An O atom (bonded to 1 In, 2 Ga and 1 Zn; 3.17 Å from the defect) at an O vacancy holding one H (charge +1; as H on metal; the missing O was bonded to 2 In and 2 Ga; nearest metals In at 2.0 Å, Ga at 2.3 Å, In at 2.3 Å, Ga at 2.4 Å and In at 2.9 Å) in non-crystalline In–Ga–Zn oxide with [In]:[Ga]:[Zn] = 3:2:1 was studied in HSE06 on r2SCAN geometries (remark: such values missed their lab check; a learned potential made the glass), where its nuclear quadrupole coupling constant C_Q of ¹⁷O equals 3.55 MHz.
Within r2SCAN, an O atom (of a hydroxyl; neighbours Zn at 2.03 Å (which has 4 O), In at 2.36 Å (6 O), In at 2.39 Å (6 O); H at 0.969 Å; 0.97 Å from the defect) at interstitial H (charge +1; as a hydroxyl; nearest metals Zn at 2.4 Å, In at 2.7 Å, Ga at 2.8 Å, In at 2.8 Å and Zn at 3.0 Å) in amorphous In-Ga-Zn oxide (In:Ga:Zn = 5:1:3) (remark: such values missed their lab check; a learned potential made the glass) is found to have a nuclear quadrupole coupling constant C_Q of ¹⁷O of -6.15 MHz and a quadrupolar asymmetry parameter η$_Q$ of 0.56.
Within LAK on r2SCAN geometries, an O atom (bonded to 4 In; 2.81 Å from the defect) at an O vacancy holding one H (charge -1; as H on metal; the missing O was bonded to 3 In; nearest metals In at 2.1 Å, In at 2.2 Å, In at 2.4 Å, Ga at 2.9 Å and In at 3.5 Å) in non-crystalline In–Ga–Zn oxide with [In]:[Ga]:[Zn] = 10:1:1 (remark: such values missed their lab check; a learned potential made the glass; it may ionize in a larger cell; metals trap two of the electrons, and in HSE06 such forms are almost never as stable as charge +1; includes a lasting rearrangement of the glass) is found to have a nuclear quadrupole coupling constant C_Q of ¹⁷O of -2.00 MHz.
An O atom (bonded to 1 Ga and 2 Zn; to 1 In and 2 Zn without the defect; 2.68 Å from the defect) at interstitial H (charge -1; as a hydroxyl; nearest metals Ga at 2.5 Å, Ga at 2.6 Å, Zn at 2.7 Å, Zn at 2.7 Å and Zn at 3.0 Å) in amorphous In-Ga-Zn oxide (In:Ga:Zn = 2:1:2) was studied in LAK on r2SCAN geometries (remark: such values missed their lab check; a learned potential made the glass; it may ionize in a larger cell; metals trap two of the electrons, and in HSE06 such forms are almost never as stable as charge +1; includes a lasting rearrangement of the glass), where its nuclear quadrupole coupling constant C_Q of ¹⁷O equals 4.26 MHz.
Within LAK on r2SCAN geometries, an O atom (bonded to 2 In and 1 Zn; to 2 In, 1 Ga and 1 Zn without the defect; 2.67 Å from the defect) at an O vacancy holding one H (charge -1; as H on metal; the missing O was bonded to 1 In, 1 Ga and 2 Zn; nearest metals Zn at 2.0 Å, In at 2.1 Å, Zn at 2.3 Å, Ga at 2.4 Å and Zn at 2.9 Å) in non-crystalline In–Ga–Zn oxide with [In]:[Ga]:[Zn] = 5:1:6 (remark: such values missed their lab check; a learned potential made the glass; it may ionize in a larger cell; metals trap two of the electrons, and in HSE06 such forms are almost never as stable as charge +1) is found to have a nuclear quadrupole coupling constant C_Q of ¹⁷O of 5.02 MHz.
Within r2SCAN with semicore states, an O atom (bonded to 2 In and 1 Zn at 1.89 to 2.07 Å) in non-crystalline In–Ga–Zn oxide with [In]:[Ga]:[Zn] = 2:2:1 (melt-quench model no. 2, without defects) (remark: such values missed their lab check; a learned potential made the glass) is found to have a nuclear quadrupole coupling constant C_Q of ¹⁷O of 5.92 MHz.
Within LAK on r2SCAN geometries, an O atom (bonded to 1 In and 2 Ga at 1.83 to 2.29 Å) in non-crystalline In–Ga–Zn oxide with [In]:[Ga]:[Zn] = 1:2:1 (melt-quench model no. 3, without defects) (remark: such values missed their lab check; a learned potential made the glass) is found to have a nuclear quadrupole coupling constant C_Q of ¹⁷O of 4.75 MHz.
Within r2SCAN, an O atom (bonded to 2 In and 1 Ga; 3.11 Å from the defect) at an O vacancy holding one H (charge +1; as H on metal; the missing O was bonded to 1 In, 1 Ga and 1 Zn; nearest metals Ga at 1.6 Å, Zn at 2.1 Å, In at 2.5 Å, Zn at 3.0 Å and In at 3.6 Å) in amorphous InGaZnO4 of low density (5.24 g/cm³) (remark: such values missed their lab check; a learned potential made the glass) is found to have a nuclear quadrupole coupling constant C_Q of ¹⁷O of 5.54 MHz and a quadrupolar asymmetry parameter η$_Q$ of 0.31.
An O atom (bonded to 1 Ga and 2 Zn; to 1 Ga and 3 Zn without the defect; 2.85 Å from the defect) at an O vacancy (charge +2; the missing O was bonded to 1 Ga and 2 Zn; nearest metals Zn at 2.5 Å, Zn at 2.5 Å, Ga at 2.9 Å, Ga at 3.1 Å and Ga at 3.4 Å) in gallium zinc oxide (amorphous, 1 Ga per 2 Zn) was studied in r2SCAN (remark: such values missed their lab check; a learned potential made the glass; includes a lasting rearrangement of the glass), where its nuclear quadrupole coupling constant C_Q of ¹⁷O equals 6.02 MHz and its quadrupolar asymmetry parameter η$_Q$ equals 0.33.
Within r2SCAN, an O atom (bonded to 1 In and 2 Ga; 2.83 Å from the defect) at an O vacancy holding one H (charge +1; as H on metal; the missing O was bonded to 2 In and 2 Ga; nearest metals Ga at 2.0 Å, In at 2.1 Å, Ga at 2.3 Å, In at 2.7 Å and Ga at 3.3 Å) in indium gallium oxide (amorphous, 3 In per 1 Ga) (remark: such values missed their lab check; a learned potential made the glass) is found to have a nuclear quadrupole coupling constant C_Q of ¹⁷O of 4.81 MHz and a quadrupolar asymmetry parameter η$_Q$ of 0.40.
An O atom (bonded to 4 In; 3.15 Å from the defect) at an O vacancy holding one H (charge -1; as H on metal; the missing O was bonded to 4 In; nearest metals In at 1.8 Å, In at 2.0 Å, In at 2.6 Å, In at 2.8 Å and In at 3.4 Å) in non-crystalline In–Ga–Zn oxide with [In]:[Ga]:[Zn] = 4:1:1 was studied in HSE06 on r2SCAN geometries (remark: such values missed their lab check; a learned potential made the glass; it may ionize in a larger cell; metals trap two of the electrons, and in HSE06 such forms are almost never as stable as charge +1), where its nuclear quadrupole coupling constant C_Q of ¹⁷O equals 2.50 MHz.
An O atom (bonded to 1 In, 1 Ga and 1 Zn; 2.84 Å from the defect) at an O vacancy holding one H (charge +1; as H on metal; the missing O was bonded to 1 In and 2 Ga; nearest metals Zn at 2.0 Å, In at 2.3 Å, Ga at 2.7 Å, Ga at 3.1 Å and Ga at 3.4 Å) in non-crystalline In–Ga–Zn oxide with [In]:[Ga]:[Zn] = 1:4:1 was studied in r2SCAN (remark: such values missed their lab check; a learned potential made the glass; includes a lasting rearrangement of the glass; the sign means little, as η is near 1), where its nuclear quadrupole coupling constant C_Q of ¹⁷O equals 4.66 MHz and its quadrupolar asymmetry parameter η$_Q$ equals 0.98.
An O atom (bonded to 1 In, 1 Ga and 1 Zn; 3.50 Å from the defect) at an O vacancy (charge 0; the missing O was bonded to 4 Zn; nearest metals Zn at 1.5 Å, Zn at 1.8 Å, Zn at 1.9 Å, Zn at 2.8 Å and Zn at 3.3 Å) in amorphous In-Ga-Zn oxide (In:Ga:Zn = 1:1:4) was studied in r2SCAN (remark: such values missed their lab check; a learned potential made the glass; the sign means little, as η is near 1), where its nuclear quadrupole coupling constant C_Q of ¹⁷O equals 4.16 MHz and its quadrupolar asymmetry parameter η$_Q$ equals 1.
An O atom (bonded to 2 In and 2 Zn; 3.87 Å from the defect) at an O vacancy holding one H (charge -1; as H on metal; the missing O was bonded to 1 In and 3 Zn; nearest metals Zn at 2.0 Å, Zn at 2.1 Å, Zn at 2.4 Å, In at 2.5 Å and Zn at 3.1 Å) in indium zinc oxide (amorphous, 1 In per 3 Zn) was studied in LAK on r2SCAN geometries (remark: such values missed their lab check; a learned potential made the glass; it may ionize in a larger cell; metals trap two of the electrons, and in HSE06 such forms are almost never as stable as charge +1; includes a lasting rearrangement of the glass), where its nuclear quadrupole coupling constant C_Q of ¹⁷O equals 3.18 MHz.
Within r2SCAN, an O atom (bonded to 3 Ga; 3.26 Å from the defect) at interstitial H (charge -1; as a hydroxyl; nearest metals Ga at 2.5 Å, Ga at 2.5 Å, Ga at 2.7 Å, Ga at 3.0 Å and Ga at 3.1 Å) in indium gallium oxide (amorphous, 1 In per 5 Ga) (remark: such values missed their lab check; a learned potential made the glass; metals trap two of the electrons, and in HSE06 such forms are almost never as stable as charge +1; includes a lasting rearrangement of the glass) is found to have a nuclear quadrupole coupling constant C_Q of ¹⁷O of 6.31 MHz and a quadrupolar asymmetry parameter η$_Q$ of 0.39.
An O atom (bonded to 3 Ga; 3.82 Å from the defect) at an O vacancy (charge 0; the missing O was bonded to 3 Ga; nearest metals Ga at 1.4 Å, Ga at 1.6 Å, Ga at 2.1 Å, Ga at 3.0 Å and Ga at 3.4 Å) in amorphous Ga2O3 was studied in HSE06 on r2SCAN geometries (remark: such values missed their lab check; a learned potential made the glass), where its nuclear quadrupole coupling constant C_Q of ¹⁷O equals 5.37 MHz.
Within HSE06 on r2SCAN geometries, an O atom (bonded to 1 In, 1 Ga and 1 Zn; 2.96 Å from the defect) at an O vacancy (charge 0; the missing O was bonded to 3 Ga; nearest metals Ga at 1.4 Å, Ga at 1.7 Å, Ga at 1.9 Å, Zn at 3.5 Å and Zn at 3.5 Å) in amorphous In-Ga-Zn oxide (In:Ga:Zn = 1:3:2) (remark: such values missed their lab check; a learned potential made the glass) is found to have a nuclear quadrupole coupling constant C_Q of ¹⁷O of 4.83 MHz.
Within LAK on r2SCAN geometries, an O atom (bonded to 2 In and 2 Zn; 3.69 Å from the defect) at interstitial H (charge -1; as a hydroxyl; nearest metals Zn at 2.3 Å, Zn at 2.4 Å, Zn at 2.5 Å, In at 2.8 Å and Zn at 3.0 Å) in indium zinc oxide (amorphous, 1 In per 2 Zn) (remark: such values missed their lab check; a learned potential made the glass; metals trap two of the electrons, and in HSE06 such forms are almost never as stable as charge +1) is found to have a nuclear quadrupole coupling constant C_Q of ¹⁷O of -3.12 MHz.
Within r2SCAN, an O atom (bonded to 3 In and 1 Zn; 2.97 Å from the defect) at an O vacancy holding two H (charge +2; as one H on metal and a hydroxyl; the missing O was bonded to 1 In and 2 Ga; nearest metals Ga at 2.0 Å, In at 2.0 Å, Ga at 2.5 Å, Zn at 3.5 Å and Ga at 3.5 Å) in amorphous In-Ga-Zn oxide (In:Ga:Zn = 2:3:1) (remark: such values missed their lab check; a learned potential made the glass) is found to have a nuclear quadrupole coupling constant C_Q of ¹⁷O of 1.33 MHz and a quadrupolar asymmetry parameter η$_Q$ of 0.31.
An O atom (bonded to 3 In and 1 Zn; 2.94 Å from the defect) at interstitial H (charge +1; as a hydroxyl; nearest metals In at 2.4 Å, In at 2.6 Å, In at 2.8 Å, In at 2.9 Å and In at 3.4 Å) in non-crystalline In–Ga–Zn oxide with [In]:[Ga]:[Zn] = 3:1:2 was studied in HSE06 on r2SCAN geometries (remark: such values missed their lab check; a learned potential made the glass), where its nuclear quadrupole coupling constant C_Q of ¹⁷O equals -2.98 MHz.
Within r2SCAN, an O atom (bonded to 2 In, 1 Ga and 1 Zn; 3.84 Å from the defect) at an O vacancy holding one H (charge +1; as H on metal; the missing O was bonded to 2 In and 1 Zn; nearest metals In at 1.9 Å, In at 2.2 Å, Zn at 3.0 Å, Ga at 3.2 Å and In at 3.7 Å) in amorphous In-Ga-Zn oxide (In:Ga:Zn = 3:1:1) (remark: such values missed their lab check; a learned potential made the glass; includes a lasting rearrangement of the glass) is found to have a nuclear quadrupole coupling constant C_Q of ¹⁷O of -3.75 MHz and a quadrupolar asymmetry parameter η$_Q$ of 0.57.
An O atom (bonded to 1 In and 3 Zn; to 1 In, 1 Ga and 2 Zn without the defect; 3.92 Å from the defect) at an O vacancy holding two H (charge +2; as one H on metal and a hydroxyl; the missing O was bonded to 1 In, 1 Ga and 2 Zn; nearest metals Ga at 1.8 Å, Zn at 2.1 Å, In at 2.5 Å, Zn at 2.9 Å and Zn at 3.5 Å) in non-crystalline In–Ga–Zn oxide with [In]:[Ga]:[Zn] = 4:2:3 was studied in HSE06 on r2SCAN geometries (remark: such values missed their lab check; a learned potential made the glass; the sign means little, as η is near 1), where its nuclear quadrupole coupling constant C_Q of ¹⁷O equals -1.99 MHz.